Calculated properties

When the aluminum indium oxide AlInO₃ in No. 161 (-1.6% (0001) biaxial strain) is calculated with PBEsol, the effective mass of electrons is 0.30 m_e.
When In₃Al₄P₃As₄ in No. 160 is calculated with PBE, the effective mass of electrons is 0.09 m_e.